Task: estimate the DFT (r2SCAN) result for CrMnGe [P63/mmc] (remark: doubtful).
Answer: net magnetic moment μ 1.68 μB/atom

Task: estimate the DFT (r2SCAN) result for Fe2CoNi9 [P4/mmm].
Answer: net magnetic moment μ 1.22 μB/atom

Task: estimate the DFT-PBEsol result for MnNiRhTa [I-4m2] (+0.75% uniaxial strain along [001]).
Answer: net magnetic moment μ 0.00 μB/atom

Q: What does DFT (r2SCAN) give for Ag4MnPd3 [Immm] (spins alternating (110) planes)?
A: The net magnetic moment μ is 0.00 μB/atom.

Task: estimate the DFT-PBEsol result for Cu8Fe2Pt [C2/m].
Answer: net magnetic moment μ 0.48 μB/atom

Q: What does TM give for BaSrScFeO6 [F-43m] (on the lattice of BaSrLaFeO6)?
A: The net magnetic moment μ is 0.30 μB/atom.

Q: What does DFT-PBEsol give for CuMn2NbO6 [R3]?
A: The net magnetic moment μ is 0.20 μB/atom.

Q: What does DFT-PBEsol give for PSm4SnTe2 [P2/m] (on the lattice of La4SnPTe2)?
A: The net magnetic moment μ is 2.77 μB/atom.

Task: estimate the DFT (LDA) result for CoIrSc2 [P4/mmm] (remark: doubtful: the smearing may have much effect on the result).
Answer: net magnetic moment μ 0.00 μB/atom

Q: What does HISS give for Ag2Al3Mo2Ni [P4mm]?
A: The net magnetic moment μ is 0.38 μB/atom.

Task: estimate the DFT (r2SCAN) result for CaMn2Rb2Te4 [C2/m].
Answer: net magnetic moment μ 0.00 μB/atom

Q: What does DFT-PBEsol give for Al2MnO6Pb [R3] (remark: not the ground state)?
A: The net magnetic moment μ is 0.30 μB/atom.

Q: What does hybrid DFT (HSE06) give for Ca2LiO6Ru [I4/m]?
A: The net magnetic moment μ is 0.10 μB/atom.

Task: estimate the TM result for CrSb2Se6 [R3].
Answer: net magnetic moment μ 0.24 μB/atom

Task: estimate the DFT (r2SCAN) result for Ag2MnSn [Fm-3m] (on the lattice of MnPd2Sn).
Answer: net magnetic moment μ 1.05 μB/atom

Task: estimate the hybrid DFT (HSE06) result for cubic perovskite Cl3CsMn (+3% biaxial strain in the (001) plane, other dimensions held).
Answer: net magnetic moment μ 0.00 μB/atom

Q: What does DFT (r2SCAN) give for MoReS6Ti [P3m1] (at 1 GPa)?
A: The net magnetic moment μ is 0.08 μB/atom.

Task: estimate the r2SCAN0 result for CrF6Ni [R-3] (-1% biaxial strain in the (0001) plane).
Answer: net magnetic moment μ 0.00 μB/atom

Q: What does DFT-PBEsol give for Rb4OsO4 [C2/m]?
A: The net magnetic moment μ is 0.22 μB/atom.

Task: estimate the DFT-PBEsol result for Co3NiSi4Zr2 [C222].
Answer: net magnetic moment μ 0.02 μB/atom

Q: What does DFT-PBEsol give for Fe3Pd [Cmmm]?
A: The net magnetic moment μ is 2.01 μB/atom.

Q: What does DFT-PBEsol give for Mg2Mn2S3Se [Cm] (+3% uniaxial strain along [001])?
A: The net magnetic moment μ is 0.00 μB/atom.

Q: What does LDA+U give for Ba3MnO6Sb2 [P-3m1]?
A: The net magnetic moment μ is 0.39 μB/atom.

Task: estimate the DFT (r2SCAN) result for Ta2Mn3Al [Cmmm] (+2.4% biaxial strain in the (001) plane).
Answer: net magnetic moment μ 0.32 μB/atom